DFT results

single Nb atom on freestanding monolayer 1H-MoSe<sub>2</sub> with an O_Se substitutional defect in the upper face, adsorbed from below; r2SCAN+rVV10 (remark: this method missed its lab check); h above the central plane of the sheet: -3.09 Å
single Cs atom on freestanding monolayer 1H-MoTe<sub>2</sub> with an O_Te substitutional defect in the upper face, deposited from above, final relaxed position; r2SCAN+rVV10 (remark: this method missed its lab check); h above the central plane of the sheet: 3.92 Å